Simulation summary

Formula & Case & Functional & Remark & I$_{IR}$ per cell (in-plane, x + y) [km/mol] \\
\hline
Q³ α-cristobalite SiO$_{2}$(101) surface (4.9 SiOH nm⁻²) & band of the Si-O stretch of OH bonded to Si (the lower in wavenumber of 2 such; 2 modes per cell) at the reacting site after the step O-SiMe3* + Sn(NMe2)4 → O-Sn(NMe2)3* + SiMe3(NMe2) (earlier: SiMe3(NMe2) binds at O-H and loses NMe2 as HNMe2), computational cell 1.6 nm² in area & GGA-PBEsol & not checked against measurements; the product may have lower forms; rough, from few k-points & 280 \\